DFT results

Q: What does HSE06 ΔSCF on r2SCAN geometries give for Al on Ge's site next to Y on Ge's site in alpha-quartz GeO2 in P3121 (charge 0, atom: Y with 7 O at 2.05 to 2.64 Å, part of the defect) (remark: such values missed their lab check, which had only other elements)?
A: The Y 3d core-level shift with respect to Y_Ge in the -1 charge state is 1.54 eV.

Q: What does r2SCAN ΔSCF give for the vacancy-Y pair (V_O–Y_Hf) in m-HfO2 (charge +1, on the O site with 3 Hf at 2.04 to 2.14 Å, atom: Y with 6 O at 2.15 to 2.30 Å, part of the defect) (remark: such values missed their lab check, which had only other elements)?
A: The Y 3d core-level shift with respect to Y_Hf in the -1 charge state is 0.91 eV, the initial-state term of ΔEB(Y 3d) (reference: Y on the Hf site, defect charge -1) is 0.97 eV and the final-state contribution to the Y 3d core-level shift relative to Y on the Hf site in charge state -1 is -0.06 eV.

Q: What does r2SCAN ΔSCF give for the Y-N pair (Y_Zr–N_O) in ordered Hf0.5Zr0.5O2 in Pc (polar orthorhombic phase, Hf and Zr in alternate (001) planes, charge 0, on the O site with 2 Hf at 2.04 to 2.13 Å and 1 Zr at 2.17 Å, atom: Y with 7 O at 2.16 to 2.99 Å and 1 N at 2.41 Å, part of the defect) (remark: such values missed their lab check, which had only other elements)?
A: The Y 3d core-level shift with respect to Y_Hf in the -1 charge state is 0.17 eV, the initial-state term of ΔEB(Y 3d) (reference: Y on the Hf site, defect charge -1) is 0.24 eV and the final-state contribution to the Y 3d core-level shift relative to Y on the Hf site in charge state -1 is -0.07 eV.

Task: estimate the PBEsol ΔSCF on r2SCAN geometries result for the Y-La pair (Y_Zr–La_Zr) in monoclinic ZrO2 (charge 0, atom: Y with 7 O at 2.13 to 2.47 Å, part of the defect) (remark: such values missed their lab check, which had only other elements).
Answer: Y 3d core-level shift with respect to Y_Zr in the -1 charge state 0.45 eV

Q: What does PBEsol ΔSCF on r2SCAN geometries give for the Zr-Y pair (Zr_La–Y_La) in hexagonal La2O3 in P-3m1 (charge +1, on the O site with 4 La at 2.37 to 2.45 Å, atom: Y with 7 O at 2.27 to 2.67 Å, part of the defect) (remark: such values missed their lab check, which had only other elements)?
A: The Y 3d core-level shift with respect to Y_La in the 0 charge state is -0.06 eV.

Task: estimate the PBEsol ΔSCF on r2SCAN geometries result for the vacancy-Hf pair (V_O–Hf_Y) in bixbyite Y2O3 (charge -1, on the Y site with 6 O at 2.25 to 2.33 Å, atom: Y with 5 O at 2.26 to 2.33 Å, 2.3 Å from the defect) (remark: such values missed their lab check, which had only other elements; less sure, as charge may have moved towards the hole).
Answer: Y 3d XPS chemical shift vs. the equivalent site in the defect-free crystal -0.88 eV and Y 3d core-level shift with respect to the site-averaged pristine bulk value -0.81 eV

Task: estimate the PBEsol ΔSCF on r2SCAN geometries result for the vacancy-Y pair (V_Al–Y_Al) in alpha-Al2O3 (charge -3, atom: Y with 7 O at 1.98 to 2.84 Å, part of the defect) (remark: such values missed their lab check, which had only other elements).
Answer: Y 3d core-level shift with respect to Y_Al in the 0 charge state -1.22 eV